Calculated properties

tetragonal UFe2Si2 [I4/mmm], +2.25% biaxial strain in the (001) plane, other dimensions held / DFT-LDA / net spin moment 0.00 μB/atom
Sc3In3SnSe8 [R-3m] / BEEF-vdW / theoretical band gap Eg 0.00 eV
rhombohedral ZnO [R3m], -3% biaxial strain in the (10-10) plane, other dimensions held / HSE / theoretical minimum vertical band gap 2.516 eV / total energy per atom referenced to zero strain 23.79 meV atom⁻¹ / half-trace of the in-plane stress tensor (compression negative) -10.83 GPa [experiment: unstrained ZnO (P63mc): band gap 3.4 eV (0 K)]
triclinic C2ClNO [P-1] / vdW-DF-C09 (remark: doubtful) / hole effective mass (harmonic mean over directions) 4.211 m0
orthorhombic In3Al2AsSb4 [Imm2] / mTASK / electron effective mass 0.08 m0
NbMo2Mn6Si3 [C2/m] / rMS-RPBEl (remark: doubtful: it includes the strain energy of another functional's geometry) / formation energy -0.23 eV atom⁻¹
Cu2ZnSnS2Se2 [C2] / PET-OMAD-S (machine-learned potential) / lowest optical phonon frequency at Γ (imaginary shown as negative) 63.34 1/cm
orthorhombic Co6Mg3Al2Si [Immm], at 1.5 GPa / GGA-PBEsol / DOS near EF (about ±0.4 eV) 0.654 states/eV per atom